DFT results

We ran r2SCAN+rVV10 with HSE06 band edges on Mo0.5W0.5Se2/MoS2 bilayer and found that its electron barrier from the lower sheet into the upper is 0.478 eV.
We ran r2SCAN+rVV10 with HSE06 band edges on WS2/ZrSe3 bilayer and found that its electron barrier from the lower sheet into the upper is 0.795 eV.
When Mo0.25W0.75Te2/PtS2 bilayer is calculated with r2SCAN+rVV10 with HSE06 band edges, the electron barrier from the lower sheet into the upper is 0.556 eV.
We ran r2SCAN+rVV10 with HSE06 band edges on ZrNI/ZrSSe bilayer and found that its electron barrier from the lower sheet into the upper is 0.711 eV.
We ran r2SCAN+rVV10 with HSE06 band edges on HfS3/WSSe bilayer and found that its electron barrier from the lower sheet into the upper is -1.265 eV.
When WSeS on HfS2 is calculated with r2SCAN+rVV10 with HSE06 band edges, the electron barrier from the lower sheet into the upper is 0.862 eV.
When GaSe on MoSSe is calculated with r2SCAN+rVV10 with HSE06 band edges, the electron barrier from the lower sheet into the upper is 0.290 eV.
We ran r2SCAN+rVV10 with HSE06 band edges on GaSe/GeI2 bilayer and found that its electron barrier from the lower sheet into the upper is 0.241 eV.
When GaS/ZrSSe bilayer is calculated with r2SCAN+rVV10 with HSE06 band edges, the electron barrier from the lower sheet into the upper is 1.406 eV.
We ran r2SCAN+rVV10 with HSE06 band edges on PtSe2/WSi2N4 bilayer and found that its electron barrier from the lower sheet into the upper is -1.116 eV.
When WSe2/ZrNI bilayer is calculated with r2SCAN+rVV10 with HSE06 band edges, the electron barrier from the lower sheet into the upper is 0.702 eV.
We ran r2SCAN+rVV10 with HSE06 band edges on GaS/PbFI bilayer and found that its electron barrier from the lower sheet into the upper is 0.634 eV.
When MoSe2/GeH bilayer is calculated with r2SCAN+rVV10 with HSE06 band edges, the electron barrier from the lower sheet into the upper is -0.659 eV.
We ran r2SCAN+rVV10 with HSE06 band edges on PtSTe on MoSe2 and found that its electron barrier from the lower sheet into the upper is 0.033 eV.
When MoSTe/GaSe bilayer is calculated with r2SCAN+rVV10 with HSE06 band edges, the electron barrier from the lower sheet into the upper is 0.047 eV.
When Mo0.75W0.25S2 on SnSe2 is calculated with r2SCAN+rVV10 with HSE06 band edges, the electron barrier from the lower sheet into the upper is 0.963 eV.
When PtTeSe on ZrSe2 is calculated with r2SCAN+rVV10 with HSE06 band edges, the electron barrier from the lower sheet into the upper is 0.354 eV.
When PtTe2 on WTeS is calculated with r2SCAN+rVV10 with HSE06 band edges, the electron barrier from the lower sheet into the upper is 0.352 eV.
When HfSeS on MoSSe is calculated with r2SCAN+rVV10 with HSE06 band edges, the electron barrier from the lower sheet into the upper is -1.064 eV.
We ran r2SCAN+rVV10 with HSE06 band edges on Sb2Te3/WSi2N4 bilayer and found that its electron barrier from the lower sheet into the upper is -1.456 eV.
When Mo0.75W0.25Te2/InSe bilayer is calculated with r2SCAN+rVV10 with HSE06 band edges, the electron barrier from the lower sheet into the upper is 0.351 eV.
We ran r2SCAN+rVV10 with HSE06 band edges on GaTe/BiI3 bilayer and found that its electron barrier from the lower sheet into the upper is 1.106 eV.
When SnSe2 on WTe2 is calculated with r2SCAN+rVV10 with HSE06 band edges (remark: unreliable, as it has next to no gap), the electron barrier from the lower sheet into the upper is -1.146 eV.
We ran r2SCAN+rVV10 with HSE06 band edges on Mo0.75W0.25S2/PtSe2 bilayer and found that its electron barrier from the lower sheet into the upper is 0.070 eV.